Simulation summary

When K2CuNbSe4 (Fddd) is calculated with GGA-PBEsol, the formation enthalpy is -0.91 eV atom⁻¹.
We ran AM05 on Sr2GaGeN (P2_1/m) (remark: doubtful: it includes the strain energy of another functional's geometry) and found that its formation enthalpy is -0.82 eV atom⁻¹.
We ran MACE-MPA-0 (machine-learned potential) on BiSbAs2Se2 (C2/m) (remark: doubtful: it includes the strain energy of another functional's geometry) and found that its formation enthalpy is -0.09 eV atom⁻¹.
We ran SevenNet-l3i5 (machine-learned potential) on Ti3TaNb2Ru6 (P-3m1) and found that its formation enthalpy is -0.51 eV atom⁻¹.
We ran LDA on Ti4FePd3 (P4/mmm) (remark: doubtful: it includes the strain energy of another functional's geometry) and found that its formation enthalpy is -0.54 eV atom⁻¹.
When Np4SO3 (Pm-3m) is calculated with GGA-PBEsol, the formation enthalpy is -1.74 eV atom⁻¹.
We ran MACE-MPA-0 (machine-learned potential) on W3Mo3Cr2N8 (P3m1) and found that its formation enthalpy is -0.36 eV atom⁻¹.
We ran r²SCAN on Sc6WSb2 (P-62m) and found that its formation enthalpy is -0.59 eV atom⁻¹.
We ran r2SCAN+D3(BJ)-ATM on ordered Sr0.5Ca1.5Zn (P4/mmm) (remark: doubtful: it includes the strain energy of another functional's geometry) and found that its formation enthalpy is -0.14 eV atom⁻¹.
When Ni9Si2Sb (P4/mmm) is calculated with LDA, the formation enthalpy is -0.36 eV atom⁻¹.
We ran LDA on Mg2Cd2S3Se (Cm) (remark: doubtful: it includes the strain energy of another functional's geometry) and found that its formation enthalpy is -1.00 eV atom⁻¹.
We ran HSE on BaCo2B2 (I4/mmm) (remark: doubtful: it includes the strain energy of another functional's geometry) and found that its formation enthalpy is -0.03 eV atom⁻¹.
We ran LDA on Cd2Ge2PAs3 (C2) (remark: doubtful: it includes the strain energy of another functional's geometry) and found that its formation enthalpy is -0.06 eV atom⁻¹.
We ran LDA on TiRuPtAl (P4mm) (remark: doubtful: it includes the strain energy of another functional's geometry) and found that its formation enthalpy is -0.88 eV atom⁻¹.
When Mg2SnO4 (Pbam) is calculated with r²SCAN, the formation enthalpy is -2.47 eV atom⁻¹.
When WAlSe4 (C2/m) is calculated with SG4, the formation enthalpy is -0.43 eV atom⁻¹.
When Co4Cu3 (R-3m) is calculated with PET-OMat-S (machine-learned potential), the formation enthalpy is 0.07 eV atom⁻¹.
We ran PET-OMat-S+D3(BJ) (machine-learned potential) on WMo3Se4Te4 (Cm) and found that its formation enthalpy is -0.42 eV atom⁻¹.
When Ba2MgAu6Si (R-3m) is calculated with HSE (remark: doubtful: it includes the strain energy of another functional's geometry), the formation enthalpy is -0.52 eV atom⁻¹.
We ran GGA-PBEsol on BaPbCu4O4 (I-4m2) and found that its formation enthalpy is -1.03 eV atom⁻¹.
We ran PET-OMat-S (machine-learned potential) on TiCr2Te5S (Cm) (remark: doubtful: it includes the strain energy of another functional's geometry) and found that its formation enthalpy is -0.45 eV atom⁻¹.
We ran HSE on Pd3Sb2 (Ibam) (remark: doubtful: it includes the strain energy of another functional's geometry) and found that its formation enthalpy is -0.59 eV atom⁻¹.
When YScTe (P4/nmm) is calculated with PET-OMat-S (machine-learned potential), the formation enthalpy is -0.91 eV atom⁻¹.
When WPt2 (Cmcm) is calculated with PET-OMat-S (machine-learned potential), the formation enthalpy is -0.32 eV atom⁻¹.